Calculated properties

formula  symmetry  system  method  remark  result
reaction HfCp2Cl2* + SiH3* → HfCp2Cl* + SiH3Cl* on Si-terminated HfSi(210) (axes b < c < a)  -  -  RPBE//rev-vdW-DF2  this method puts whole depositions too far uphill  reaction energy for separately adsorbed reactants and products 0.90 eV
gas-phase oxidative addition NbHCp2 + H2O → NbH2Cp2(OH)  -  -  PBE0-D3(BJ) on a saddle from the learned potential OrbMol-v2  not checked against measurements; DFT didn't confirm this saddle  electronic energy of the transition state with respect to the separated reactants, triplet pathway 237.2 kJ/mol
a-Si$_3$N$_4$ with NH$_2$ and NH surface densities of 4.3 and 4.3 nm⁻²  -  band of the scissor of NH2 bonded to Si (4 modes per cell) at the reacting site after the step N-H* + SiMe3(NMe2) → N-SiMe3* + HNMe2, cell covering 1.2 square nanometres  r2SCAN+rVV10  not checked against measurements; one small patch, and a learned potential made the glass; the product may have lower forms  infrared intensity per cell for polarization perpendicular to the surface 71 km/mol
rutile SnO2  P42/mnm  Sb on Sn's site next to Zn on Sn's site, in its lowest form at each charge  hybrid DFT (HSE06)  the supercell may bias an open shell's anisotropy; not checked against measurements  dE_f/dε for biaxial strain in the (001) plane, tension positive, q = 0 -7 meV/%; strain derivative of the defect formation energy under uniaxial tension along [100], charge state 0 -1 meV/%
indium monophosphide (InP)  -  Fe atom occupying an In lattice site (FeIn), charge -1, spin 2, about D2d symmetry, nucleus: In with 4 P at 2.56 Å, 8.34 Å from the atom with the most spin, mean of 8 alike  hybrid DFT (HSE06)  -  Voronoi spin population of the atom 0.001 electrons
α-cristobalite SiO2(101) with 4.9 single silanols per nm²  -  band of the bend of OH bonded to Si (mixed with the skeletal bend at CH bonded to two C and Hf; the lower in wavenumber of 2 such; one mode per cell) at the reacting site after the step O-H* + Hf(MeCp)2Me(OMe) → O-Hf(MeCp)2(OMe)* + CH4, 1.6 nm² cell  rev-vdW-DF2  such values missed their lab check in r2SCAN+rVV10; the product may have lower forms  ω$_{harm}$ 850 cm^-1
amorphous mixed oxide of indium, gallium and zinc in the atomic proportions 2:1:3  -  In atom (bonded to 5 O at 2.06 to 2.28 Å), melt-quench model no. 4, without defects  LAK on r2SCAN geometries  such values missed their lab check, which had only other elements; a learned potential made the glass  ¹¹⁵In C_Q -136 MHz
h-boron nitride  -  H–Si complex ($\mathrm{H_{i}}$–$\mathrm{Si_{B}}$), at the measured lattice, charge +1, spin 1/2, about Cs symmetry, nucleus: Si with 3 N at 1.69 to 1.80 Å, part of the defect and with the most spin  DD-PBE0 on HSE06 geometries  this charge is never the stable one; the isotropic part lacks core polarization  A$_{iso}$(²⁹Si) -995 MHz; anisotropic part b of the silicon-29 hyperfine interaction (where A∥ = a + 2b) -63.6 MHz
a-InGaZnO$_4$ with OH (reconstructed) + 1.7 HCl nm⁻²  -  recoil ejection of GaCl from the surface, COM kick to GaCl along the outward normal, 3 Ga-O bonds to slab, group's Ga at depth 1.71 Å from topmost atom, A$_{cell}$ = 1.16 nm², T = 0 K  r2SCAN molecular dynamics  not checked against measurements; may be off, as the trajectory didn't conserve energy well; a learned potential made the glass  est. post-escape outward K.E. of GaCl(OH)$_2$ (recoil energy 9.045 eV) 0.01 eV
2×1 dimer-reconstructed diamond(100) surface, one H per dimer atom  -  etch step (*C)2(*CH)CH + I(g) → (*C)2(*CH)C• + HI(g) (I• taking H), simulation cell with a 1.01 nm² cross-section parallel to the surface  rev-vdW-DF2//r2SCAN+rVV10  not checked against measurements; without the halogen atom's spin-orbit coupling  reaction energy from the separated reactants to the separated products 1.19 eV
hexagonal 4H-SiC(11$\bar{2}$0), initially bare, with S adsorbed at 7.5 per nm²  -  removal of one surface atom as SiS(g), simulation cell with a 1.07 nm² cross-section parallel to the surface  rev-vdW-DF2//r2SCAN+rVV10  not checked against measurements; an upper bound  removal energy at the easiest site found, with any ligands taken from the surface 5.49 eV
cubic lanthanum sesquioxide  -  In atom occupying a La lattice site (InLa), Wyckoff site 8a, coordination number 6 with O ligands, mean distance 2.45 Å, optimal growth conditions for this dopant, elemental-referenced chemical potentials -3.15 eV (In) and -7.53 eV (La)  r2SCAN with HSE06 band edges  not checked against measurements  E$_f$(q = +2, E$_F$ = E$_{VBM}$) -0.08 eV; E$_f$(q = 0, E$_F$ = E$_{VBM}$) 1.04 eV; E$_f$(q = -1, E$_F$ = E$_{VBM}$) 5.41 eV; E$_f$(q = -2, E$_F$ = E$_{VBM}$) 8.76 eV; E$_{form}$ (E$_F$ at midgap) 1.04 eV